Simulation summary

Q: What does optB88-vdW give for a $\mathrm{Ta_{Sn}}$ center in berndtite (stannic sulfide) [P$\bar{3}$m1] (substituted fraction x = 1/9) (remark: doubtful: it includes the strain energy of another functional's geometry)?
A: The substitution energy is -1.68 eV.

Task: estimate the GGA-PBEsol result for the Pd-Fe-Cu-Ni compound PdFe$_{2}$Cu$_{2}$Ni$_{2}$ [P$\bar{1}$].
Answer: mean atomic volume 11.6 Å3/atom

Q: What does r²SCAN give for a (010) slab of Sc$_{2}$AlNbO$_{7}$ (scandium aluminum niobium oxide) [Cm] (t$_{film}$ = 8.9 Å)?
A: The ionization energy is 6.68 eV.

Q: What does r²SCAN give for a $\mathrm{Mn_{Co}}$ center in Co-Pd compound CoPd$_{5}$ [R32] (substituted fraction x = 1/4)?
A: The density of states within about 0.4 eV of the Fermi energy is 1.091 states/eV per atom, the degree of spin polarisation around E$_{F}$ is -32.16 %, the total magnetic moment per cell is 16.76 Bohr magnetons and the largest on-site spin moment is 4.286 Bohr magnetons.

Task: estimate the r2SCAN+rVV10 result for a nanosheet of TiMo$_{2}$S$_{3}$Se$_{3}$ [Cm] (2 ML) (remark: doubtful).
Answer: ionization energy 6.00 eV

Q: What does GGA-PBEsol give for a $\mathrm{v_{Ca}}^{×}$ center in SrCaCu$_{2}$P$_{2}$ (strontium calcium copper phosphide) [P$\bar{3}$m1] (calculated in a cell of 24 atoms)?
A: The density of states within about 0.4 eV of the Fermi energy is 0.223 states/eV per atom.

Task: estimate the r²SCAN result for a $\mathrm{Cr_{Mn}}$ center in Ta-Mn-Ir-Rh compound TaMnIrRh [I$\bar{4}$m2] (substituted fraction x = 1/8) (remark: doubtful: it relaxed to a cell whose proportions differ from the given one's by over 8%).
Answer: density of states within about 0.4 eV of the Fermi energy 0.512 states/eV per atom, degree of spin polarisation around E$_{F}$ -6.01 %, total magnetic moment per cell 0.942 Bohr magnetons and largest on-site spin moment 4.035 Bohr magnetons

Task: estimate the HSE06 result for a (110) slab of Ag-Al compound Ag$_{4}$Al [I4/m] (t$_{film}$ = 4.5 Å) (remark: doubtful).
Answer: density of states within about 0.2 eV of the Fermi energy 0.237 states/eV per atom

Task: estimate the rVV10 result for the In-Ag-Al-Ga compound In$_{2}$Ag$_{12}$AlGa [I4/mmm].
Answer: heat of formation -0.01 eV/atom

Task: estimate the r2SCAN+rVV10 result for a $\mathrm{Sb_{W}}$ center in WCrO$_{4}$ (tungsten chromium oxide) [Cmmm] (substituted fraction x = 1/4) (remark: not the ground state).
Answer: largest on-site spin moment 2.581 Bohr magnetons

Task: estimate the PET-OMat-S (machine-learned potential) result for the Sc-Rh-Ga compound Sc$_{5}$RhGa$_{4}$ [P4/mmm].
Answer: lowest zone-centre optic mode frequency (negative when imaginary) 62.77 1/cm

Task: estimate the GGA-PBEsol result for B substituting for Si (site 1 of 2) in two-layer pseudowollastonite (CaSiO3) [C2/c] (1 in 6).
Answer: total magnetic moment per cell 1 Bohr magnetons and largest on-site spin moment 0.324 Bohr magnetons

Q: What does r²SCAN give for the Mg-La-Ag compound Mg$_{5}$LaAg$_{4}$ [P4/mmm]?
A: The length of lattice vector a is 3.310 Å and the unit cell dimension c is 18.59 Å.

Q: What does PET-OMat-S (machine-learned potential) give for BaPd5Ga2 [Immm]?
A: The B$_{0}$ is 88 GPa.

Q: What does PET-OMAD-S (machine-learned potential) give for a neutral Al vacancy (next to 6 Al and 6 Nb) in TiNbAlN [P-6m2] (32-atom cell, from the pure elements)?
A: The formation energy E$_{f}$ is 2.75 eV.

Task: estimate the PET-MAD-S 1.6 (machine-learned potential) result for the (100) surface of LaAu2Zn2 [I4/mmm] (6.1 Å film).
Answer: surface formation energy 1.18 J m-2

Q: What does r²SCAN give for the Pu-Zn-Ga compound Pu$_{2}$Zn$_{3}$Ga [R$\bar{3}$m]?
A: The density of states within about 0.4 eV of the Fermi energy is 1.154 states/eV per atom, the degree of spin polarisation around E$_{F}$ is 62.22 %, the largest on-site spin moment is 5.172 Bohr magnetons and the excess enthalpy over a mechanical mixture of Fd$\bar{3}$m PuZn$_{2}$ and Fd$\bar{3}$m PuGa$_{2}$ is -22.12 meV/atom.

Q: What does MS1 give for a sheet of Bi2In2Sb2Te9 [Cm] (1 layer)?
A: The electron affinity is 4.76 eV.

Task: estimate the DD-r2SCANH result for a $\mathrm{Si_{Te}}$ center (6-fold site) in α-dibismuth tritelluride (substituted fraction x = 1/21) (remark: doubtful: the k-mesh, or the interpolation on it, may be too coarse).
Answer: calculated largest eigenvalue gap in the neighborhood of the Fermi level 0.768 eV
Experiment gives undoped Bi2Te3 (R-3m) a band gap of 0.15 eV (300 K).

Q: What does r²SCAN give for a $\mathrm{I_{Br}}$ center (next to 2 Th) in a sheet of SrThBr$_{6}$ (strontium thorium bromide) (substituted fraction x = 1/24) (remark: doubtful)?
A: The electron affinity is 4.08 eV.

Q: What does optB88-vdW give for a neutral Te-on-Bi antisite (site 2 of 2) in Ba8Bi5Te [I-4] (28-atom cell) (remark: doubtful: the average over energy may be far from the value at the Fermi level itself, and can even change the other way)?
A: The density of states within about 0.4 eV of the Fermi energy is 0.534 states/eV per atom.

Q: What does HSE03 give for Ni3Se4O10Cl2 [C2/m] (remark: not the ground state)?
A: The calculated largest eigenvalue gap in the neighborhood of the Fermi level is 4.202 eV, the calculated energy gap between occupied and unoccupied states is 4.202 eV and the largest on-site spin moment is 1.745 Bohr magnetons.

Task: estimate the LDA result for a $\mathrm{Ge_{Sn}}^{×}$ center in Sn$_{2}$Ge$_{3}$Si$_{3}$ [Amm2] (pure-element reservoirs, 32-atom supercell) (remark: doubtful: it includes the strain energy of another functional's geometry).
Answer: formation energy E$_{f}$ -0.15 eV

Q: What does optB86b-vdW give for a sheet of TiSnPtS6 [Cm] (2 layers)?
A: The electron affinity is 5.41 eV.